{"compound": "In-P bond-breaking step in wet etching of InP (modeled by the InCl₂(H₂O)-PH₂ cluster) by liquid water", "system": "neat H₂O, hydrolytic route, 3 added explicit H₂O", "method": "r²SCAN-D4/SMD//B3LYP-D4", "remark": "this method missed its lab check; the metal has fewer neighbors than in many solids, so may react far more easily than its film; the metal may hold too few waters; ωB97M-V's barriers on metals are below measured ones", "Gibbs energy barrier at 25 °C (largest rise from the reactants or any minimum reached first) [kJ/mol]": 62.1, "log10 of the Eyring rate per bond in s⁻¹ (25 °C, in pure water)": 1.9}
{"compound": "isolated system of one neutral calcium atom and one neutral selenium atom", "system": "CM-frame energies, classical scattering off the repulsive wall of the lowest electronic state found", "method": "scalar-relativistic Hartree-Fock", "remark": "not checked against measurements", "momentum-transfer cross section (at 100 eV) [Å²]": 4.17, "momentum-transfer cross section (at 300 eV) [Å²]": 2.42, "momentum-transfer cross section (at 1000 eV) [Å²]": 1.16, "momentum-transfer cross section (at 3000 eV) [Å²]": 0.569}
{"compound": "interstitially incorporated H₂ molecule in amorphous-phase Ga₂O₃", "system": "average over sites adjacent to voids", "method": "DD-PBE0", "remark": "a learned potential made the glass; not checked against measurements", "lowest single-hop barrier (charge 0, from H2 to one H on metal and a hydroxyl) [eV]": 0.92, "lowest single-hop barrier (charge 0, H2 moves to another place) [eV]": 1.38}
{"compound": "transition state in the aqueous oxidation of the Ge-H bond of GeH(GeH3)2-H (a cluster model of germanium) by H2SO5", "system": "3 further explicit waters, etchant at 1 mol/L, its parts already together, one-step oxidation; at this point: Ge-O forms, H-O forms, Ge-H breaks and O-O breaks", "method": "B3LYP-D4/C-PCM", "Ge-H distance (bond to the leaving group) [Å]": 1.626, "magnitude of the imaginary frequency [cm-1]": 764, "Ge-O distance (forming bond) [Å]": 3.040, "angle between the forming bond and the bond to the leaving group [degrees]": 9}
{"compound": "alpha-quartz SiO2", "space_group": "P3221", "system": "S on O's site next to a vacancy of O, charge 0", "method": "r²SCAN", "remark": "such values missed their lab check", "initial-state O 1s binding-energy shift from the perfect crystal (one atom 2.5 Å from the defect's centre) [eV]": 0.03, "initial-state O 1s binding-energy shift from the perfect crystal (one atom 2.6 Å from the defect's centre) [eV]": 0.02, "initial-state O 1s binding-energy shift from the perfect crystal (one atom 3.1 Å from the defect's centre, the lower in value of 2 sorts there) [eV]": -0.02, "initial-state O 1s binding-energy shift from the perfect crystal (one atom 3.1 Å from the defect's centre, the higher in value of 2 sorts there) [eV]": 0.10, "initial-state O 1s binding-energy shift from the perfect crystal (one atom 3.2 Å from the defect's centre, the lower in value of 2 sorts there) [eV]": -0.09, "initial-state O 1s binding-energy shift from the perfect crystal (one atom 3.2 Å from the defect's centre, the higher in value of 2 sorts there) [eV]": 0.01}
{"compound": "monoclinic zirconium(IV) oxide", "space_group": "P2₁/c, no. 14", "system": "ruthenium on the zirconium site, net magnetization 1 μB (q = -3), 0 μB (q = -4), metastable geometry for q = -3", "method": "DD-r²SCAN", "remark": "one charge is never the lowest (negative U); a lower electronic state was found; the host also self-traps holes; such values missed their lab check", "vertical emission energy if radiative (hole capture at charge -4) [eV]": 3.42}
{"compound": "the aqueous cleavage of the Sn-O bond of Sn(CH3)(OH)2-OSn(OH)2CH3 (a cluster model of a tin-oxo resist) by HCl", "system": "3 further explicit waters, etchant at 1 mol/L, its parts already together, a path on which the metal first binds the new group", "method": "ωB97M-V/SMD//B3LYP-D4", "remark": "this method missed its lab check; the vibrations don't confirm a saddle; includes the metal's uptake of water; the metal may hold too few waters; forms with a further bridge, which can be much lower, were left out", "electronic energy of the second transition state relative to the separated reactants (Sn-O breaks) [kJ/mol]": -117.8}
{"compound": "superlattice built from repeated rutile TiO₂/GeO₂ (001) bilayers", "system": "1:3 cation layers per repeat, no external stress", "method": "LDA", "remark": "not checked against measurements", "energy relative to 0.25 rutile TiO2 + 0.75 rutile GeO2 [meV per formula unit]": 78.4}
{"compound": "polar Pca2₁ phase of Hf₀.₅Zr₀.₅O₂ with 6.25 cat.% Al and compensating vacancies on 1.56% of O sites", "system": "film orientation (111), biaxial strain -1%, one Hf₁₅Zr₁₅Al₂O₆₃ SQS, switching path: uniform, polar ↔ spacer layer swap", "method": "r²SCAN", "remark": "not checked against measurements", "switching barrier [meV per formula unit]": 30.8, "energy of the reversed state relative to the start, with the dopants left in place [meV per formula unit]": 15.9, "spontaneous polarization (half the charge switched along c) [μC/cm²]": 39.5}
{"compound": "amorphous In-Zn mixed oxide with a molar In-to-Zn ratio of 1:5", "system": "Zn atom (bonded to 4 O at 1.90 to 2.02 Å), undefected host, quenched structure no. 2", "method": "LAK on r²SCAN geometries", "remark": "such values missed their lab check; a learned potential made the glass", "quadrupole coupling C_Q of ⁶⁷Zn [MHz]": 20.0}
{"compound": "the gas-phase reaction GaMe2(SiH3) → GaMe(SiH3) + Me", "method": "PBE0-D3(BJ)", "remark": "not checked against measurements", "bond dissociation enthalpy at 298 K [kJ/mol]": 297.7, "reaction entropy at 298 K and 1 bar [J/(mol K)]": 146}
{"compound": "cubic strontium titanium trioxide", "space_group": "Pm3̄m, no. 221", "system": "gallium on the titanium site, atoms exchanged with reservoirs of the pure elements", "method": "r²SCAN with HSE06 band edges", "remark": "not checked against measurements", "formation energy with Fermi level in mid gap [eV]": 5.01, "most stable charge with Fermi level in mid gap [e]": -1}